{"formula": "CH3N(CH2)CH2C(CH2)O* → CH2C(CH2)O* + CH3NCH2* on Cu(111)", "xc": "r2SCAN+rVV10//rev-vdW-DF2", "remark": "not checked against measurements", "reaction energy (each species adsorbed separately) [eV]": 0.05}
{"formula": "ScRhSi2 (scandium rhodium silicide)", "sg": "Pnma", "case": "r2SCAN-relaxed structure, b < a < c", "xc": "DFT (PBEsol)", "ballistic conductance per area (across the (001) plane) [×10¹⁵ S/m²]": 0.0935, "ballistic conductance per area (across the (100) plane) [×10¹⁵ S/m²]": 0.192, "ballistic conductance per area (across the (010) plane) [×10¹⁵ S/m²]": 0.274, "ballistic conductance per area (across the (110) plane) [×10¹⁵ S/m²]": 0.261, "ballistic conductance per area (across the (101) plane) [×10¹⁵ S/m²]": 0.170, "ballistic conductance per area (across the (011) plane) [×10¹⁵ S/m²]": 0.254}
{"formula": "first transition state for cleavage of the Si–Ge bond in the SiGe cluster model SiH(GeH3)(SiH3)-GeH3 by OH⁻ in aqueous solution", "case": "3 further explicit waters, etchant at 1 mol/L, direct path with no adduct; at this point: Si-O forms, Si-Ge breaks and H transfer", "xc": "ωB97M-V/SMD//B3LYP-D4", "Si-Ge Wiberg bond order (bond to the leaving group)": 0.90, "intrinsic atomic orbital charge on the central Si [e]": 0.22, "intrinsic atomic orbital charge on the leaving Ge [e]": 0.13, "Si-O Wiberg bond order (forming bond)": 0.11}
{"formula": "monoclinic HfO2(-111) hydroxylated to 2.3 bridged and 2.3 terminal OH groups/nm²", "case": "surface O atom (bonded to 3 Hf, and to Hf of the adsorbate; 1.3 Å below the adsorbate-free surface's top heavy atom) beside intact adsorbed Hf(OMe)4, surface coverage 0.76 nm⁻²", "xc": "PBEsol ΔSCF on r2SCAN+rVV10 geometries", "remark": "its lab check passed, but had no case like this; a bond of the surface opens", "core-level O 1s binding energy (from the vacuum level of the adsorbate-free surface, calibrated to one measured line) [eV]": 535.47, "core-level O 1s binding-energy shift (relative to the substrate's own line) [eV]": 0.12}
{"formula": "Ru (0001), bare", "case": "MoO2Cl2 adsorbed on a full inhibitor layer of (dimethylamino)trimethylsilane (bound by SiMe3(NMe2) → SiC5H14N* + ½ H2; 1.9 per nm²), slab cell with a surface area of 1.57 nm²", "xc": "transition-state theory on r2SCAN+rVV10", "remark": "not checked against measurements; it binds more strongly between the inhibitors; with estimated vibrations", "Arrhenius activation energy of molecular desorption (400 °C) [eV]": 1.19, "log10 of the prefactor of molecular desorption in s⁻¹ (400 °C)": 17.4, "log10 of the rate constant of molecular desorption in s⁻¹ (250 °C)": 5.9, "log10 of the rate constant of molecular desorption in s⁻¹ (400 °C)": 8.5, "log10 of the rate constant of molecular desorption in s⁻¹ (550 °C)": 10.1}
{"formula": "4H-silicon carbide", "sg": "P6_3mc", "case": "Fe_Si center, Wyckoff 2b site, 4-fold coordinated by C, mean neighbour distance 1.89 Å", "xc": "r2SCAN with HSE06 band edges", "remark": "a further charge may be stable; this method missed its lab check", "highest stable charge [e]": 2}
{"formula": "a free-standing (100) film of 2 cation layers cut from polar orthorhombic (Pca21) Hf0.5Zr0.5O2", "case": "polar axis c, Hf and Zr in alternate planes, with 2 × (O replaced by 2 F) on each face per 26 Å² cell", "xc": "one-shot HSE06 on r2SCAN+rVV10 orbitals and geometries", "remark": "not checked against measurements; the k-mesh can miss a band edge", "electron affinity (from the bulk band edge, polarization's positive face) [eV]": 4.72, "electron affinity (from the bulk band edge, polarization's negative face) [eV]": 4.66}
{"formula": "the fifth transition state in the aqueous cleavage of the Si-N bond of Si(NH2)3-N(SiH3)2 (a cluster model of silicon nitride) by H3PO4", "case": "3 further explicit waters, etchant at 1 mol/L, associative path; at this point: 2 H transfers", "xc": "ωB97M-V/SMD//B3LYP-D4", "Si-N Wiberg bond order (bond to the leaving group)": 0.49, "intrinsic atomic orbital charge on the central Si [e]": 1.72, "intrinsic atomic orbital charge on the leaving N [e]": -1.15}
{"formula": "the gas-phase dissociation FeF2(CO)4 → FeF(CO)4 + F", "xc": "B2GP-PLYP-D3(BJ)//ωB97X-D3(BJ)", "remark": "not checked against measurements; the double hybrid and the other functionals disagree; a ground state's spin is unsure", "bond dissociation energy at 0 K [eV]": 2.47}
{"formula": "gas-phase dissociative ionization e⁻ + HfPhCl3 → HfCl3⁺ + Ph + 2 e⁻", "xc": "B2GP-PLYP-D3(BJ)//ωB97X-D3(BJ)", "remark": "not checked against measurements", "thermochemical threshold energy at 0 K [eV]": 11.74}
{"formula": "H/GaN(0001)", "case": "reaction In(CH3)3(g) + H* → In(CH3)2* + CH4(g) (exchange with a surface group; the molecule's C atom bonds to the surface group's H atom, and the rest of the molecule stays on the surface) at a surface Ga atom, 0.75 ML H coverage, 1.05 nm² surface cell", "xc": "transition-state theory on rev-vdW-DF2//r2SCAN+rVV10", "remark": "not checked against measurements; other bonds change too", "log10 of the rate of crossing the barrier in s⁻¹ (from the gas at 1 Torr, per free site, 700 °C)": -4.3, "log10 of the rate of crossing the barrier in s⁻¹ (from the gas at 1 Torr, per free site, 900 °C)": -3.5, "log10 of the rate of crossing the barrier in s⁻¹ (from the gas at 1 Torr, per free site, 1100 °C)": -2.9}
{"formula": "the gas-phase abstraction AlCl3 + SiCl3 → AlCl2 + SiCl4", "xc": "r2SCAN-D4//ωB97X-D3(BJ)", "remark": "the same calculation in ωB97M-V missed its lab check on activation energies", "activation enthalpy at 298 K (from separated reactants, doublet path) [kJ/mol]": 31.0}
{"formula": "SiCl2 adsorbate on Ru/Si-terminated RuSi(110) in the CsCl structure", "xc": "r2SCAN+rVV10//rev-vdW-DF2", "remark": "the same calculation in rev-vdW-DF2 missed its lab check", "adsorption energy (negative if bound) [eV]": -2.88, "formation energy (against HCl(g), SiH4(g) and H2(g)) [eV]": -2.79}
{"formula": "tetragonal SrTiO3(001) exposing a bare TiO2 surface plane", "case": "etch step F2(g) → F (on 1 O and 1 Ti) + F (on 1 Ti) (F2 breaking its F-F bond), A = 1.21 nm² per surface cell", "xc": "r2SCAN+rVV10", "remark": "not checked against measurements; no saddle was found", "activation barrier (from the start of the path) [eV]": 0.00}
{"formula": "Ge vacancy (V_Ge) in a free-standing puckered GeS monolayer", "xc": "r2SCAN+rVV10", "remark": "such values missed their lab check", "transition level above valence band (+1/0) [eV]": -0.29, "transition level below conduction band (+1/0) [eV]": 2.27, "transition level relative to the vacuum level (+1/0) [eV]": -5.62, "transition level above valence band (0/-2) [eV]": 1.34, "transition level below conduction band (0/-2) [eV]": 0.64, "transition level relative to the vacuum level (0/-2) [eV]": -4.00}
{"formula": "gas-phase reaction TiI4 + HCOOH → Ti(HCOO)I3 + HI", "xc": "transition-state theory with Eckart tunneling on ωB97M-V//ωB97X-D3(BJ)", "remark": "this method missed its lab check on rates", "log10 of the reaction probability per collision (100 °C, high-pressure limit)": -8.3, "log10 of the reaction probability per collision (200 °C, high-pressure limit)": -7.5, "log10 of the reaction probability per collision (300 °C, high-pressure limit)": -6.9, "log10 of the reaction probability per collision (400 °C, high-pressure limit)": -6.5}
{"formula": "gas-phase reaction RuCp2 + SiH(OSiH3)3 → RuHCp + Si(OSiH3)3(cyclo[CHCHCHCHCH])", "case": "second reactant: a molecular model of a hydride; surface modeled: silica", "xc": "PBE0-D3(BJ)//ωB97X-D3(BJ)", "remark": "not checked against measurements", "transition-state enthalpy at 298 K (relative to the separated reactants, singlet path, step 1 of 2) [kJ/mol]": 129.2}
{"formula": "HfO2:(Gd,F) in the polar Pca2₁ phase, 3.12% cation-site Gd and 1.56% anion-site F", "case": "relaxed lattice parameters and positions (zero stress), one Hf31GdO63F SQS, no configurational averaging", "xc": "DFT (r2SCAN)", "mean static permittivity (at fixed strain)": 21.6, "static permittivity along the long axis a (at fixed strain)": 19.1, "static permittivity along b (at fixed strain)": 23.5, "static permittivity along the polar axis c (at fixed strain)": 22.2}
{"formula": "α-cristobalite SiO2(101) with 4.9 single silanols per nm²", "case": "Hf atom (in C6H20HfLaN3O2; bonded to O and 3 N) of the adsorbed product of the step La-O-H* + Hf(NMe2)4 → La-O-Hf(NMe2)3* + HNMe2 (earlier: LaCp3 binds at O-H and loses Cp as CpH, then H2O replaces the grafted group's Cp with OH, releasing CpH (twice)), coverage 0.61 per nm²", "xc": "HSE06 ΔSCF on r2SCAN+rVV10 geometries", "remark": "its lab check passed, but had no case like this; its calibration, in a metal, may not carry over; the product may have lower forms; less sure, as electrons probably drifted into a level that the hole pulls down; less sure for a transition metal in a compound", "core-level Hf 4f7/2 binding energy (from the vacuum level of the adsorbate-free surface, calibrated to one measured line) [eV]": 20.60}
{"formula": "gas-phase dissociative ionization e⁻ + GaCl2(SMe) → GaCl2 + SMe⁺ + 2 e⁻", "xc": "B2GP-PLYP-D3(BJ)//ωB97X-D3(BJ)", "remark": "not checked against measurements", "thermochemical threshold energy at 0 K [eV]": 12.41}
{"formula": "dissociative electron capture by Zn(NCO) to form Zn + NCO⁻ in the gas phase", "xc": "PBE0-D3(BJ)//ωB97X-D3(BJ)", "remark": "not checked against measurements", "thermochemical threshold energy at 0 K [eV]": -1.42}
{"formula": "cubic yttria", "case": "nearest-neighbor Si_Y–V_O pair, ground-state configuration in each charge state", "xc": "DD-r2SCAN", "remark": "its two charges lie on unlike sites or axes; not checked against measurements", "transition level above valence band (+2/+1) [eV]": 4.85, "pressure coefficient of the transition level's height above the valence band (+2/+1) [meV/GPa]": 24, "pressure coefficient of the transition level's depth below the conduction band (+2/+1) [meV/GPa]": 5}
{"formula": "hydrogenated amorphous silicon carbonitride (a-SiCN:H, 39 at.% H, Si36N22C28H54 cell)", "case": "reaction Si-H + H2 → Si-H + H2 of one molecule with one Si-H bond, at one 1.46 Å Si–H bond selected for a low product energy, attacked Si coordinated by 1 H and 3 N, leaving H by 1 Si", "xc": "PBE0-D3(BJ) on r2SCAN+rVV10 geometries", "remark": "barely checked against measurements; the glass is a bond-switching model; other bonds change too; probably about 0.2 eV too low, to judge by coupled cluster on molecules", "transition-state energy (relative to the free gas and the empty glass) [eV]": 2.89, "activation barrier (from the molecule's lowest state beside the bond) [eV]": 2.95}
{"formula": "amorphous mixed oxide of indium, gallium and zinc in the atomic proportions 4:1:1", "case": "In atom (bonded to 5 O and 1 H; to 6 O without the defect; 1.97 Å from the defect) at an O vacancy holding one H (charge -1; as H on metal; the missing O was bonded to 4 In; nearest metals Ga at 1.7 Å, In at 1.7 Å, In at 1.8 Å, In at 3.2 Å and Zn at 3.6 Å)", "xc": "DFT (r2SCAN)", "remark": "such values missed their lab check, which had only other elements; a learned potential made the glass; it may ionize in a larger cell; metals trap two of the electrons, and in HSE06 such forms are almost never as stable as charge +1", "quadrupole coupling C_Q of ¹¹⁵In [MHz]": -188, "field-gradient asymmetry η": 0.71}
{"formula": "hydrogenated amorphous silicon carbonitride (a-SiCN:H, 21 at.% H, Si46N32C26H28 cell)", "case": "one H2O molecule, lowest-energy interstitial site of one cell, centre 2.06 Å from the nearest pristine host atom, shortest contact with the host H···N 1.80 Å", "xc": "r2SCAN+rVV10", "remark": "not checked against measurements; the glass is a bond-switching model; for the intact gas, which may also react with the glass", "solution energy (from the free gas, negative if bound) [eV]": -0.86, "zero-point correction to the solution energy [eV]": 0.09}
{"formula": "amorphous In-Ga-Zn oxide (In:Ga:Zn = 2:2:1)", "case": "O atom (bonded to 1 In and 2 Ga at 1.86 to 2.11 Å), defect-free, quenched sample 5", "xc": "DFT (r2SCAN)", "remark": "such values missed their lab check; a learned potential made the glass", "quadrupole coupling C_Q of ¹⁷O [MHz]": 4.33, "field-gradient asymmetry η": 0.45}
{"formula": "monoclinic (P21/c) Hf0.5Zr0.5O2 with uncompensated vacancies on 1.56% of the O sites", "case": "clamped to the polar phase's (111) plane at -2% biaxial strain, in its own lowest orientation, one quasi-random Hf16Zr16O63 cell", "xc": "DFT-LDA", "remark": "not checked against measurements; the monoclinic phase is strongly distorted", "mean static permittivity (at fixed strain)": 21.2, "static permittivity normal to the film (at fixed strain, with its long axis at about 55° to the film's normal, its twofold axis at about 55° to the film's normal and the normal within its acute angle)": 20.3, "mean optical permittivity": 5.34, "lowest principal static permittivity (at fixed strain)": 16.3, "middle principal static permittivity (at fixed strain)": 20.4, "highest principal static permittivity (at fixed strain)": 26.8}
{"formula": "MoN(PF3)2 adsorbed on Mo/N-terminated β-Mo2N(001)", "xc": "rev-vdW-DF2", "remark": "this method missed its lab check", "formation energy (against Mo(s), HF(g), PH3(g), NH3(g) and H2(g)) [eV]": -4.47}
{"formula": "amorphous In-Ga-Zn oxide (In:Ga:Zn = 2:1:1)", "case": "O atom (neighbours Ga at 1.90 Å (which has 4 O), In at 2.11 Å (4 O), In at 2.17 Å (5 O); 2.47 Å from the defect) at an O vacancy (charge +1; the missing O was bonded to 3 In and 1 Zn; nearest metals In at 2.1 Å, Zn at 2.2 Å, In at 2.2 Å, In at 2.6 Å and Ga at 3.3 Å)", "xc": "HSE06 on r2SCAN geometries", "remark": "not checked against measurements; a learned potential made the glass; it may ionize in a larger cell; this form is never the stable one in HSE06", "isotropic ¹⁷O hyperfine coupling [MHz]": -100, "principal ¹⁷O hyperfine value (smallest in size) [MHz]": -94.0, "principal ¹⁷O hyperfine value (middle in size) [MHz]": -95.0, "principal ¹⁷O hyperfine value (largest in size) [MHz]": -111}
{"formula": "wurtzite aluminum nitride", "case": "nearest-neighbor Si_Al–V_Al pair, ground-state configuration in each charge state", "xc": "DFT (r2SCAN)", "remark": "not checked against measurements", "transition level above valence band (0/-1) [eV]": 1.56, "pressure coefficient of the transition level's height above the valence band (0/-1) [meV/GPa]": 5, "pressure coefficient of the transition level's depth below the conduction band (0/-1) [meV/GPa]": 37}
{"formula": "iron–tin neutral-atom pair in isolation", "case": "lowest unrestricted SCF solution located", "xc": "scalar-relativistic r2SCAN", "remark": "spin-contaminated, so the true ground state's may differ", "net number of unpaired spins (2.2 Å apart)": 2}
{"formula": "vacant O site near the boundary between non-crystalline Al2O3 and non-crystalline SiO2", "case": "a-SiO2 side, 4.7 Å from interface 1, site with 2 Si nearest neighbors", "xc": "DFT (r2SCAN)", "remark": "one site in one model; the same calculation in HSE06 missed its lab check", "transition level above valence band of amorphous Al2O3 (+2/0) [eV]": 1.33}